First-principles data

Formula  Space group  Case  Theory  Remark  Result
amorphous InGaZnO₄ with 6.9 OH/nm²  -  band of the O-H stretch of weakly hydrogen-bonded OH bonded to Ga and In (one mode per cell) at the reacting site after the step O-H* + Si(OEt)4 → O-Si(OEt)3* + EtOH, 1.2 nm² cell  DFT-PBEsol  such values missed their lab check in r2SCAN+rVV10; one small patch, and a learned potential made the glass; the product may have lower forms  harmonic vibrational wavenumber ν̃ 3619 cm⁻¹
hydroxylated (101) face of α-cristobalite SiO₂ with 4.9 OH nm⁻² present as single silanols  -  band of the Si-O stretch of OH bonded to Si (mixed with the motion of the slab's own bonds; bend of OH bonded to Si; the higher in wavenumber of 2 such; 6 modes per cell) at the reacting site after the step O-H* + MoOCl4 → O-MoOCl3* + HCl, 1.6 nm² cell  rev-vdW-DF2  such values missed their lab check in r2SCAN+rVV10; the product may have lower forms  intensity-weighted mean harmonic frequency 946 cm⁻¹
O/Ru(0001) at θ = 1/4 ML, hcp hollow sites, (2×2)  -  band of the symmetric C-H stretch of CH3 bonded to Si (3 modes per cell) at the reacting site after the step SiMe3(NMe2) → SiMe3* + NMe2*, 1.0 nm² cell  r²SCAN+rVV10  such values missed their lab check in r2SCAN+rVV10; the product may have lower forms  intensity-weighted mean harmonic frequency 3007 cm⁻¹; Morse-estimated fundamental ν_01 2880 cm⁻¹; harmonic frequency ω of the deuterated analog (D for H) 2160 cm⁻¹
bare MgO(100)  -  band of the rock of CH3 bonded to N (the highest in wavenumber of 3 such; one mode per cell) at the reacting site after the step SiMe3(NMe2) → SiMe3* + NMe2*, 1.4 nm² cell  rev-vdW-DF2  such values missed their lab check in r2SCAN+rVV10; the product may have lower forms  harmonic vibrational wavenumber ν̃ 1188 cm⁻¹
wurtzite GaN  P63mc  Mn on Ga's site next to interstitial Be, charge +1, Cs symmetry, local vibrational mode: the 6th highest of 7, in a phonon gap  DFT-r2SCAN  its lab check passed, but had no case like this  ω_harm 461 cm⁻¹
hydroxylated monoclinic ZrO2(001), with 7.5 bridging OH per nm²  -  band of the bend of OH bonded to two Zr (the 2nd highest in wavenumber of 4 such; one mode per cell) at the reacting site after the step O-H* + MoO2Cl2 → O-MoO2Cl* + HCl, 1.1 nm² cell  r²SCAN+rVV10  such values missed their lab check in r2SCAN+rVV10; the product may have lower forms  harmonic vibrational wavenumber ν̃ 1077 cm⁻¹; harmonic frequency ω of the deuterated analog (D for H) 779 cm⁻¹
α-Al2O3  R-3c  C on O's site next to Zn on Al's site, charge +2, C1 symmetry, local vibrational mode: the highest of 2  HSE06 at r²SCAN's lattice  its lab check passed, but had no case like this  ω_harm 1086 cm⁻¹
(OH + H)/AlN(10-10) at full coverage (one OH atop each surface Al, one H atop each surface N)  -  band of the O-H stretch of weakly hydrogen-bonded OH bonded to Al and Mo (one mode per cell) at the reacting site after the step O-H* + MoO2Cl2 → O-MoO2Cl* + HCl, 0.9 nm² cell  rev-vdW-DF2  the product may have lower forms  harmonic vibrational wavenumber ν̃ 3555 cm⁻¹
2H-MoS2  P63/mmc  F on S's site next to N on S's site, 2H polytype, at the measured lattice, charge -1, Cs symmetry, local vibrational mode: the 2nd highest of 5  DFT-HSE06  -  ω_harm 589 cm⁻¹
bare aluminum (111) substrate  -  band of the antisymmetric C-H stretch of CH3 bonded to N (2 modes per cell) at the reacting site after the step SiMe3(NMe2) → SiMe3* + NMe2*, 1.1 nm² cell  rev-vdW-DF2  such values missed their lab check in r2SCAN+rVV10; the product may have lower forms  intensity-weighted mean harmonic frequency 2948 cm⁻¹
β-Si₃N₄(0001) with surface densities of 6.0 nm⁻² for OH and 6.0 nm⁻² for NH  -  band of the bend of NH bonded to two Si (mixed with the antisymmetric Si-N stretch of NH bonded to two Si; 2 modes per cell) at the reacting site after the step O-H* + HfCl4 → O-HfCl3* + HCl, 1.5 nm² cell  DFT-PBEsol  such values missed their lab check in r2SCAN+rVV10; the product may have lower forms  intensity-weighted mean harmonic frequency 1149 cm⁻¹
2H-WS₂  P6₃/mmc  Ta-for-W substitution complexed with interstitial H, 2H polytype, at the measured lattice, charge 0, C2v symmetry, local vibrational mode: the 2nd highest of 4  DFT-HSE06  -  ω_harm 1614 cm⁻¹